Computed values

Zr3Nb3Ir2 [Pmm2] was studied in MS-PBEl, where its density of states within about 0.2 eV of the Fermi energy equals 0.833 states/eV per atom.

Within AM05, MoRh$_{8}$ [I4/mmm, tetragonal] (-1% (001) biaxial strain) is found to have a density of states within about 0.2 eV of the Fermi energy of 1.016 states/eV per atom.

Within HSE06, Ti$_{2}$NbMoS$_{8}$ [Pmm2, orthorhombic] is found to have a theoretical E$_{gap}$ of 0.0 eV.

Mg$_{2}$SnSiN$_{4}$ [I$\bar{4}$, tetragonal] (-4.5% (001) biaxial strain) was studied in PBEsol+D3, where its volume per atom equals 12 A^3/atom.